Computed values

Crystal & Symmetry & System & Method & Remark & Result \\
\hline
FeCoPt(11-20) surface & P-6m2, #187 & 4.1 Å film & rev-vdW-DF2+SOC & - & electronic DOS in a window of about ±0.2 eV centered on the Fermi energy 0.996 states/eV per atom; maximum atom-resolved spin moment 2.924 μB; maximum magnitude of the site-projected orbital moment 0.084 μB \\
C15 TbAl2 & - & - & BEEF-vdW & - & electronic DOS in a window of about ±0.4 eV centered on the Fermi energy 1.852 states/eV per atom; degree of spin polarisation around E_F -71.60 %; maximum atom-resolved spin moment 5.753 μB \\
HfZrTa2Se8 & Cm, #8 & W_Ta defect (site 2 of 2), 1 in 4 & hybrid DFT (HSE06) & - & electronic DOS in a window of about ±0.4 eV centered on the Fermi energy 0.274 states/eV per atom \\
Zn2GeSiP4 & I-4, #82 & - & DFT-PBEsol & - & theoretical width of the largest electronic gap close to E_F 1.030 eV; theoretical E_LUMO − E_HOMO 1.030 eV \\
Ba5Mg4In4 & C2/m, #12 & - & DFT (r2SCAN) & - & electronic DOS in a window of about ±0.4 eV centered on the Fermi energy 0.774 states/eV per atom \\
KYGeS4 & P2_1, #4 & neutral V_K defect, 28-atom cell, from the pure elements & DFT-PBEsol & - & E_form 3.86 eV \\
InGeS3 & C2/m & sheet, 1 layer & rVV10 & - & cleaving energy 0.37 J m-2 \\
TaCl3Br & Immm & neutral Br interstitial, 30-atom cell, from the pure elements & rVV10 & - & E_form 1.15 eV \\
BaAg2SnS3Te & P1, #1 & - & hybrid DFT (HSE06) & - & theoretical bandgap energy 1.34 eV \\
AgAuTe(001) surface & C2/m, #12 & 11.1 Å film & hybrid DFT (HSE06) & doubtful: it includes the strain energy of another functional's geometry & surface energy per unit area 0.21 J m-2 \\
KLaHfZrO6 & Cm, #8 & - & DFT (r2SCAN) & - & cell volume per atom 18.8 Å³/atom \\
Zr3GaO & Cmcm & (100) surface, 6.9 Å film & DFT (r2SCAN) & - & theoretical bandgap energy 0.00 eV \\